orthorhombic Li4La3Pt4(011) surface (Immm, No. 71) was studied in r2SCAN meta-GGA, where its E_surf equals 0.82 J m-2.